{"formula": "AuCsMgTe2", "sg": "Cmme, No. 67", "case": "ε_biax = +3% in the (010) plane", "xc": "GGA-PBEsol", "calculated band gap [eV]": 1.85}
{"formula": "Au3BCa", "sg": "P4mm, No. 99", "xc": "GGA-PBEsol", "ΔHf [eV per atom]": -0.33}
{"formula": "Li3Sb", "sg": "Immm, No. 71", "xc": "GGA-PBEsol", "K0 [GPa]": 34}
{"formula": "Fe2InSc", "sg": "Fm-3m, No. 225", "xc": "SevenNet-0 (machine-learned potential)", "minimum optical phonon frequency ω_min at the Γ point (imaginary modes negative) [cm^-1]": 79.53}